Simulation summary

Compound, Space group, System, Functional, Remark, Result
reaction Ti(NH2)CpCl2* → TiCpCl2* + NH2* on N/Ti-terminated TiN(100), -, -, optB88-vdW//rev-vdW-DF2, this method puts whole depositions too far uphill, reaction energy with each species adsorbed separately 0.40 eV
"Si(100)-(2×1) fully covered by NH2–Si–Si–H dimers, all oriented the same way within the row", -, "etch step (*Si)2(*SiH)Si(NH2) + HF(g) + H2O(g) → (*Si)(*SiH)SiF(NH2) + *SiH + H2O(g) (HF breaking the Si-Si back bond, with H2O as the proton's relay), cell area 1.18 nm²", r²SCAN+rVV10, "its k-points omit Γ, so the gap may be too wide", lowest unoccupied energy level of the slab relative to vacuum after the reaction step and removal of any gaseous product -2.94 eV
"tetragonal (P42/nmc) HfO2 with Ce on 6.25% of the cation sites, with the dopants filling adjacent cation planes in turn, normal to the polar phase's b axis", -, "stress-free, Hf30Ce2O64 cell", DFT (LDA), the same calculation in r2SCAN+rVV10 missed its lab check; functionals disagree widely, "mean static relative permittivity at constant strain 51.9; ε_min^S (static, smallest principal value) 19.9; intermediate principal value of the clamped static dielectric tensor 66.1; highest principal static k value at fixed strain 69.8"
hexagonal close-packed titanium, -, "vacancy-assisted diffusion of substitutional indium on titanium sites, path: the lowest for long-range travel within one plane", RPBE, a rival form or path lies close; the same calculation in PBEsol missed its lab check, "migration volume ΔVm = ∂Em/∂P -1.8 Å³; biaxial strain sensitivity of the activation energy for migration, (001) plane, tension positive 15 meV/%; min. dE_m/dε over orientations (uniaxial stress ∥ [100], tensile ε > 0) -36 meV/%; largest (most positive) strain coefficient of the migration energy among orientations, under uniaxial tension along [100] 66 meV/%"
"GaAs:Si (F-43m, N_Si = 6.9×10²⁰ cm⁻³, 3.12% of Ga sites)", -, "without spin-orbit coupling, periodic arrangement of neutral dopant atoms, undoped bulk r2SCAN cell dimensions", HSE06 on r²SCAN geometries, this method missed its lab check; the sampled k-points may miss some valleys, Fermi level position with respect to the valence band edge (EF − Ev) 1.942 eV; blue shift of the absorption edge 0.693 eV; electron conductivity effective mass 0.197 mₑ; Drude plasma frequency 2.19 eV
single-atom Hf on a suspended graphene sheet with a 4N-substituted divacancy rim, -, "adsorbed state, relaxed", r²SCAN+rVV10, this method missed its lab check, distance from the sheet's mid-plane 0.91 angstrom
reaction CH2Cl2(g) → CHCl2(g) + H(g), -, -, PBE0-D3(BJ)//ωB97X-D3(BJ), not checked against measurements, 0 K bond dissociation energy 3.87 eV
monoclinic HfO2, P21/c, "N on O's site next to Ti on Hf's site, charge +3, at a 3-fold site of O, C1 symmetry, local vibrational mode: the only one", HSE06 at r²SCAN's lattice, "its lab check passed, but had no case like this; the structure may be metastable in r2SCAN", vibrational frequency in the harmonic approximation 988 cm^-1
clean Al(111), -, "O atom (bonded to 3 Al of the surface; one of 3 alike) of reacted O3 (split into 3 × O (on Al)), surface coverage 0.91 nm⁻²", RPBE ΔSCF on r²SCAN+rVV10 geometries, not checked against measurements; other products may be lower, "O 1s XPS chemical shift referenced to O bonded to O in gas-phase O3, with the work function of the surface without adsorbate added -6.57 eV"
isolated system of one neutral neon atom and one neutral chlorine atom, -, "lowest potential curve found, separated-atom asymptote set to zero", scalar-relativistic MP2, not checked against measurements, interaction energy at a separation of 2.8 Å 0.021 eV
HN(CH3)2 adsorbed on Mo(110), -, -, detailed balance with unit sticking on r²SCAN+rVV10//rev-vdW-DF2, the same calculation in rev-vdW-DF2 missed its lab check on binding energies, lg(k_des/s⁻¹) at T = 200 °C 2.3; lg(k_des/s⁻¹) at T = 300 °C 4.8; lg(k_des/s⁻¹) at T = 400 °C 6.5
"V_N near the Al0.25Ga0.75N/GaN(0001) interface, with the Al0.25Ga0.75N pseudomorphic", -, "GaN (0001) Ga-face against Al0.25Ga0.75N, interface 1, 1.6 Å into GaN, site bonded to 4 Ga", DFT-HSE06, one site in one model; this method missed its lab check, "ε(+1/0) − E_VBM, Al0.25Ga0.75N 3.31 eV; E_CBM(Al0.25Ga0.75N) − ε(+1/0) 0.41 eV; ε(0/-1) − E_VBM, GaN 3.15 eV; E_CBM(GaN) − ε(0/-1) 0.06 eV; ε(0/-1) − E_VBM, Al0.25Ga0.75N 3.38 eV; E_CBM(Al0.25Ga0.75N) − ε(0/-1) 0.34 eV"
the gas-phase dissociative ionization e⁻ + RuF(CO)2 → Ru(CO)2 + F⁺ + 2 e⁻, -, -, r²SCAN-D4//ωB97X-D3(BJ), not checked against measurements, thermochemical threshold Eth(0 K) 22.52 eV
amorphous ternary oxide containing indium and zinc in a mole ratio of 1 to 1, -, "O atom (bonded to 1 In and 3 Zn at 1.99 to 2.13 Å), undefected host, quenched structure no. 3", LAK on r²SCAN geometries, such values missed their lab check; a learned potential made the glass, ¹⁷O C_Q -2.67 MHz
single Cu adatom on a single pseudomorphic layer of Ti on Ta(110), -, -, r²SCAN+rVV10, this method missed its lab check on metal adatoms; the added element's arrangement is assumed, "adatom adsorption energy E_ads (gas-phase atom as zero, negative if bound) -3.697 eV"
wurtzite Al0.75Sc0.25N with Hf on 8.33% of the cation sites and C on 8.33% of the anion sites, -, "σ = 0, single SQS configuration, Al32Sc12Hf4C4N44", r²SCAN+rVV10, -, effective coordination of Al atoms 4.0; average bond length lav of Al 1.916 angstrom; effective coordination of Hf atoms 4.2; average bond length lav of Hf 2.086 angstrom; effective coordination of Sc atoms 4.1; average bond length lav of Sc 2.099 angstrom
α-quartz silicon(IV) oxide, -, "copper atom occupying a silicon lattice site (Cu_Si), minimum-energy configuration at every charge state", DD-r²SCAN, not checked against measurements, "(−1/−2) double acceptor level above the valence band 5.83 eV; rate of change with pressure of ET − EV for the (-1/-2) level 33 meV/GPa; pressure dependence of the (-1/-2) level depth below EC, d(EC − ET)/dP 96 meV/GPa"
Ge vacancy near the interface of pseudomorphic Si0.75Ge0.25 on Si(001), -, "distance into Si0.75Ge0.25 from interface 1: 4.9 Å, first coordination shell of 1 Ge and 3 Si", DFT-HSE06, one site in one model; this method missed its lab check, "isotropic 29Si hyperfine splitting constant of the atom bearing the most spin density, in the -1 charge state -384.7 MHz"
isolated system of one neutral lithium atom and one neutral yttrium atom, -, "lowest potential curve found, separated-atom asymptote set to zero", scalar-relativistic LDA, not checked against measurements, interaction energy at a separation of 1.4 Å 5.921 eV; interaction energy at a separation of 1.5 Å 3.946 eV; interaction energy at a separation of 1.6 Å 2.645 eV; interaction energy at a separation of 1.8 Å 1.125 eV; interaction energy at a separation of 2 Å 0.258 eV; interaction energy at a separation of 2.2 Å -0.280 eV
amorphous In-Ga-Zn oxide (In:Ga:Zn = 3:2:1), -, metal with a share of the trapped electrons at interstitial H (charge -1; with two electrons trapped on metals), HSE06 ΔSCF on r²SCAN geometries, not checked against measurements; a learned potential made the glass; some sites may ionize in a larger cell; most sites include a lasting rearrangement of the glass; most sites are probably less stable than at charge +1, "In 3d XPS BE shift variability between sites where the probed atom is In (1 SD, n = 15) 0.27 eV"
non-crystalline Al2O3 with 7.2 surface OH groups per square nanometer, -, "trimethylgallium adsorbed on a full inhibitor layer of (dimethylamino)trimethylsilane (bound by SiMe3(NMe2) + H* → SiC3H9* + C2H7N; 2.7 per nm²), surface cell area 1.11 nm²", transition-state theory on HSE06-D3(BJ)//r²SCAN+rVV10, not checked against measurements; one patch of a glass that a learned potential made; the slab has a lower form; with estimated vibrations, kB T² d ln k_des/dT for molecular desorption at 250 °C 0.56 eV; log10(k_des/s⁻¹) for molecular desorption at 150 °C 9.4; log10(k_des/s⁻¹) for molecular desorption at 250 °C 10.7; log10(k_des/s⁻¹) for molecular desorption at 350 °C 11.6
a-In–Ga–Zn–O with cation ratio In:Ga:Zn = 1:2:1, -, "O atom (bonded to 1 In, 1 Ga and 1 Zn; 3.40 Å from the defect) at an O vacancy (charge +2; the missing O was bonded to 2 In and 1 Ga; nearest metals In at 2.4 Å, Ga at 2.6 Å, Ga at 2.8 Å, In at 3.0 Å and Ga at 3.2 Å)", HSE06 on r²SCAN geometries, such values missed their lab check; a learned potential made the glass, ¹⁷O C_Q 5.81 MHz
clean Ru(0001), -, "reaction Hf(NMe2)4 → C8H23HfN4* + H* (by C-H scission; Hf(NMe2)4 = tetrakis(dimethylamido)hafnium) at a full inhibitor layer of hexafluoroacetylacetone (enol) (bound by Hhfac → C5HO2F6* + ½ H2; 2.5 per nm²), less one molecule per cell,, surface cell area 1.57 nm²", r²SCAN+rVV10, -, transition-state C–H distance (reacting atoms) 1.56 angstrom; transition-state H–Ru distance (reacting atoms) 2.55 angstrom; transition-state C–Ru distance (reacting atoms) 3.62 angstrom
O vacancy near the interface of nitrided SiO2 on Si(001), -, "0.2 Å into the amorphous SiO2 from interface 1, total charge 0, reaction: Si-Si + H2 → Si-H + H-Si", r²SCAN + transition-state theory with a kT/h prefactor, one path at one site in one model; an end point may not be fully relaxed; not checked against measurements, "lg(kf/s⁻¹), ZPE-corrected, at 125 °C -4.0; lg(kf/s⁻¹), ZPE-corrected, at 400 °C 3.1; log10(k_rev/s⁻¹) with zero-point energy correction at 125 °C -7.5; log10(k_rev/s⁻¹) with zero-point energy correction at 400 °C 1.1"